Simulation summary

## Si, pair made of platinum on a lattice site and arsenic on a lattice site, charge 0, spin 1/2, about Cs symmetry, nucleus: Si with 1 Pt at 2.31 Å and 3 Si at 2.33 to 2.39 Å, 2.31 Å from the atom with the most spin
PBEsol on HSE06 geometries results
remark: rough, as it's sensitive to the k-mesh; the isotropic part lacks core polarization
A_iso(²⁹Si): 6.55 MHz
anisotropic HF interaction constant b for ²⁹Si (defined by A∥ = a + 2b): 0.01 MHz

## bixbyite-structure In2O3(111) fluorinated to 3.4 F per nm², ligand transfer F* + Si(CH3)4 → CH3* + SiF(CH3)3, which hands CH3 to a top In atom (originally bonded to 3 O and 3 F), 1.78 nm² cell
ωB97M-V//r2SCAN+rVV10 results
remark: r2SCAN+rVV10 missed its lab check on barriers
E(TS) − E(adsorbed state): 1.59 eV
E_TS − E_separated reactants: 1.19 eV
reverse barrier from the adsorbed products: 1.56 eV
max_(i<j) (E_j − E_i) along the reaction path, including desorption: 1.59 eV